DFT results

## trigonal ordered AlP₀.₅As₀.₅ (No. 156)
r²SCAN results
ε(0): 10

## orthorhombic Ba₂LuNi₃O₇ (No. 47)
r²SCAN results
maximum spin magnetic moment on a single atom: 1.500 μ_B

## LaYAl2O6 (Imm2), -3% uniaxial strain along [001]
SevenNet-0 (machine-learned potential) results
energy difference ΔE with respect to the unstrained lattice: 8.767 meV/atom
uniaxial normal stress (compression negative): -8.591 GPa

## TaNbO5 (P2/m), -1% biaxial strain in the (100) plane
PBEsol results
energy difference ΔE with respect to the unstrained lattice: 1.267 meV/atom
half-trace of the in-plane stress tensor (compression negative): -0.798 GPa

## cubic O₃SnSr
AM05 results
average electron effective mass: 0.20 m_0

## tetragonal Cu₂ScV (No. 123)
PBEsol results
cell volume per atom: 15 Å³/atom

## orthorhombic Si₄TaTi₃ (No. 47), (100) plane strained biaxially by +2.4%
PBEsol results
DOS within ~0.2 eV of E_F: 0.602 states/eV per atom

## orthorhombic Nb₃O₈V (No. 65)
r²SCAN results
remark: not the ground state
unit cell dimension a: 6.706 Å
b-axis lattice constant: 6.768 Å
unit-cell edge length c: 6.066 Å
density ρ: 5.521 g/cm³
avg. NN distance r_NN: 1.999 Å

## hexagonal I₅Mg₄P (No. 189)
PBE results
enthalpy of formation: -0.9 eV atom⁻¹

## monoclinic B₃CoNi₂ (No. 12)
BLYP results
cell volume per atom: 8 Å³/atom

## tetragonal AlBa₂O₆Ta (No. 123)
SevenNet-l3i5 (machine-learned potential) results
lowest q = 0 optical phonon frequency ν_opt (minus sign if imaginary): 91.77 cm^-1

## orthorhombic PbSn (No. 22), (100) plane strained biaxially by -0.5%
PBEsol results
longest Pb bond length in the first coordination shell: 3.216 Å
strain perpendicular to the (100) plane: 0.344 %